Computed values

| formula | case | functional | remark | result |
|---|---|---|---|---|
| distorted bare cubic TaN(100) surface | MoCl5 adsorbed on a full inhibitor layer of bis(dimethylamino)dimethylsilane (bound by SiMe2(NMe2)2 → SiC4H12N* + C2H6N*; 1.3 per nm²), less one molecule per cell,, lateral cell area: 1.54 nm² | transition-state theory on rev-vdW-DF2//r²SCAN+rVV10 | not checked against measurements; its electronic state is in doubt; the ideal slab's distortion is peculiar to this cell; with estimated vibrations | Arrhenius E_des for intact molecular desorption at 400 °C 7.41 eV; log10 of the molecular desorption rate constant in s⁻¹ at 250 °C -51.8; log10 of the molecular desorption rate constant in s⁻¹ at 400 °C -35.8; log10 of the molecular desorption rate constant in s⁻¹ at 550 °C -25.7 |
| bare Ru(0001) | reaction RuO4 → RuO3* + O* at a full inhibitor layer of 1-octanethiol (bound by OctSH → C8H17S* + ½ H2; 5.7 per nm²), 1.57 nm² cell, gas at 10 Pa | transition-state theory on optB88-vdW//r²SCAN+rVV10 | not checked against measurements; from a constrained structure, not a true saddle; the adsorbed precursor is ionized, so this holds only at about one per cell; the inhibitors move aside, over an unknown barrier; the rate leaves out the wait in a deeper state, so may be far too fast; the top may be a constrained point on the way into the layer; with estimated vibrations | Arrhenius activation energy referenced to the adsorbed state at 250 °C 0.95 eV; base-10 logarithm of the unimolecular rate constant from the adsorbed state in s⁻¹ at 250 °C 2.9 |
| bare TiN(100) | reaction C6H9* + H2 → BuCCH + H* at a full inhibitor layer of 1-hexyne (bound by BuCCH → C6H9* + ½ H2; 5.6 per nm²), 1.78 nm² cell | r²SCAN+rVV10 | - | Bader partial charge on the reacting Ti atom in the transition-state structure 1.96 e; Bader partial charge on the reacting C atom in the transition-state structure -0.07 e |
| bare Cu(111) | reaction Ru(tmm)(CO)3 → Ru(tmm)(CO)2* + CO* (Ru(tmm)(CO)3 = tricarbonyl(trimethylenemethane)ruthenium) at a full inhibitor layer of 1,2,4-triazole (bound by triazole → C2H2N3* + ½ H2; 5.4 per nm²), 1.48 nm² cell, gas at 10 Pa | transition-state theory on optB88-vdW//r²SCAN+rVV10 | not checked against measurements; a spectator ligand has slipped on or left its metal; the inhibitors move aside, over an unknown barrier; with estimated vibrations | base-10 logarithm of the unimolecular rate constant from the adsorbed state in s⁻¹ at 250 °C -7.5 |
| α-cristobalite SiO2(101) with 4.9 OCH3 per nm² | reaction C-H* + RuO4 → C-(RuO4·H)*, 1.63 nm² cell | r²SCAN+rVV10 | this method missed its lab check on barriers | reaction barrier from the adsorbed state 0.95 eV; ETS − E(separated reactants) 0.43 eV |
| OH-terminated a-MoO3 (4.1 OH/nm²) as a model for molybdenum native oxide | reaction [C5H4N]H* + HfCl4 → [C5H4N]HfCl3* + HCl at a full inhibitor layer of pyridine (bound by pyridine → C5H4N* + H*; 2.0 per nm²), less one molecule per cell,, lateral cell area: 1.46 nm² | optB88-vdW//r²SCAN+rVV10 | not checked against measurements; one patch of a glass that a learned potential made | adsorbed-product state energy with respect to the isolated reactants 0.25 eV |
| disordered RuO2 layer on Ru(0001), with 3.8 OH per nm² (a model of ruthenium's native oxide) | reaction O-H* + Zr(NMe2)4 → O-Zr(NMe2)3* + HNMe2 (Zr(NMe2)4 = tetrakis(dimethylamido)zirconium), 1.57 nm² cell | r²SCAN+rVV10 | not checked against measurements; one patch of a glass that a learned potential made | adsorbed-product state energy with respect to the isolated reactants -4.14 eV; reaction energy between isolated reactants and isolated products -2.65 eV; reaction energy from the separated reactants to the separated products, with the surface annealed -2.76 eV; desorption energy E_des of the gas-phase product 1.49 eV |
| bare cobalt(0001) | H2 adsorbed on a full inhibitor layer of 3-hexyne (bound by hexyne → C6H9* + ½ H2; 3.4 per nm²), lateral cell area: 1.47 nm² | transition-state theory on optB88-vdW//r²SCAN+rVV10 | r2SCAN+rVV10 missed its lab check on layers' densities and losses | log10 of the molecular desorption rate constant in s⁻¹ at 150 °C 12.1; log10 of the molecular desorption rate constant in s⁻¹ at 250 °C 12.0; log10 of the molecular desorption rate constant in s⁻¹ at 350 °C 12.0; log10 of the molecular desorption rate constant in s⁻¹ at 450 °C 12.0 |
| amorphous TiO2 with adsorbed O-MoO2(acac)* (OH density 4.1 per nm²) from the reaction of MoO2(acac)2 with O-H* that releases acetylacetone | reaction MoO2(acac)* + H2 → MoHO(OH)(acac)*, surface cell area 1.46 nm², p = 10 Pa | transition-state theory on optB88-vdW//r²SCAN+rVV10 | not checked against measurements; one patch of a glass that a learned potential made; the precursor's own reaction is doubtful; with estimated vibrations | base-10 logarithm of the unimolecular rate constant from the adsorbed state in s⁻¹ at 250 °C -6.6 |
| amorphous HfO2 with 6.7 OH per nm² | reaction O-H* + Hf(MeCp)2Me2 → O-Hf(MeCp)Me2* + MeCpH (Hf(MeCp)2Me2 = dimethylbis(methylcyclopentadienyl)hafnium) at a full inhibitor layer of acetylacetone (enol) (bound by Hacac + OH* → C5H7O2* + H2O; 3.3 per nm²), 1.19 nm² cell, gas at 10 Pa | transition-state theory on r²SCAN+rVV10 | not checked against measurements; from a constrained structure, not a true saddle; one patch of a glass that a learned potential made; with estimated vibrations | log10 A (s⁻¹), reaction from the adsorbed state, 250 °C 11.9; base-10 logarithm of the unimolecular rate constant from the adsorbed state in s⁻¹ at 250 °C -33.9 |
| clean Ru(0001) surface versus an a-Ta2O5 surface with 4.7 OH groups per nm² | initial uptake of (1-ethyl-1,4-cyclohexadiene)(ethylbenzene)ruthenium with no inhibitor, gas-phase precursor at a pressure of 10 Pa | transition-state theory on r²SCAN+rVV10 (no better than guessing on published processes) | this method missed its lab check on sticking probabilities; first steps on ideal surfaces, not a film's selectivity; one patch of a glass that a learned potential made; the limits are for a further step that takes 1 s or no time; the slab has a lower form; this approach missed its lab check on selectivity; uptake on Ru(0001) may be too high; uptake on Ta2O5 is rough | upper limit of log10 of the uptake rate on Ru(0001) over that on Ta2O5 at 150 °C 9.6; upper limit of log10 of the uptake rate on Ru(0001) over that on Ta2O5 at 250 °C 8.7; upper limit of log10 of the uptake rate on Ru(0001) over that on Ta2O5 at 350 °C 8.1 |
| AlN(0001), with NH2 on three in four of the top Al atoms and NH3 on the rest, carrying the product of Ru(PhEt)(Et-chd) → Ru(PhEt)* + Et-chd | reaction Ru(PhEt)* + H2 → RuH(PhEt·H)*, lateral cell area: 1.00 nm² | HSE06-D3(BJ)//r²SCAN+rVV10 | not checked against measurements; a structure isn't fully relaxed; the path runs on past a lower product; the polar slab has an unscreened field; the precursor's own reaction is doubtful | adsorbed-product state energy with respect to the isolated reactants -0.36 eV |